Computed values

When the Cl-O pair (Cl on Rh's site and interstitial O) in Rh (Fm-3m) (108-site supercell, 2.30 Å apart, sharing no host neighbours, O beside 3 Rh) is calculated with r²SCAN, the nearest O–Rh separation is 1.89 Å.